DFT results

compound & symmetry & system & theory & remark & result \\
\hline
single Cu-for-Co substitution 0.9 Å under the mixed Co–Si termination of CoSi(100) & - & - & BEEF-vdW on rescaled rev-vdW-DF2 geometries & the same calculation in rev-vdW-DF2 missed its lab check on pure metals & E$_{seg}$ (vs. equivalent site 4.3 Å deep, negative when this site is preferred) -0.37 eV \\
elemental ruthenium & P6$_3$/mmc & vacancy on the Ru site at the (0001) I$_1$ SF & r2SCAN & not checked against measurements; the reference site may not be converged & segregation energy at the site closest to the fault plane (negative = bound) -0.145 eV; segregation energy at the lowest-energy site near the fault (negative = bound) -0.164 eV \\
aluminium & Fm$\bar{3}$m & S substituting for Al at the unstable stacking fault for 1/6[11$\bar{2}$] slip on (111) & RPBE on r²SCAN geometries & not checked against measurements; a lower structure may be missing & segregation energy at the site closest to the fault plane (negative = bound) -0.241 eV \\
gold & Fm$\bar{3}$m & Cd substituting for Au at the unstable stacking fault for 1/6[11$\bar{2}$] slip on (111) & PBEsol on r²SCAN geometries & not checked against measurements & segregation energy at the site closest to the fault plane (negative = bound) -0.032 eV \\
SiC & F-43m & O on Si's site at the coherent twin boundary on (111), a rotation twin, charge 0 & r2SCAN & not checked against measurements; the reference site may not be converged & segregation energy at the site closest to the fault plane (negative = bound) -0.001 eV; Δγ per 1% of sites (dilute random solution estimate) 1.1 mJ/m² \\
InN & P63mc & Te on N's site at the inversion domain boundary of the type IDB* on (10-10), charge +1 & HSE06 on r²SCAN geometries & not checked against measurements & segregation energy at the site closest to the fault plane (negative = bound) 0.093 eV; segregation energy at the lowest-energy site near the fault (negative = bound) -0.074 eV \\
cadmium(II) telluride & F$\bar{4}$3m & As_Te at the (111) CTB, rotational twin, defect charge q = -1 & PBEsol on r²SCAN geometries & not checked against measurements & dopant segregation energy at the site closest to the fault plane, taken from the side of the polar fault with the lower dopant energy, negative values meaning segregation is favored 0.017 eV; minimum segregation energy over sites near the planar fault, for the side of the polar fault on which the defect has the lower energy, negative if bound to the fault 0.009 eV \\
gallium(III) antimonide & F$\bar{4}$3m & S_Sb at the (111) CTB, rotational twin, defect charge q = +1 & HSE06 on r²SCAN geometries & not checked against measurements & dopant segregation energy at the site closest to the fault plane, taken from the side of the polar fault with the lower dopant energy, negative values meaning segregation is favored -0.010 eV \\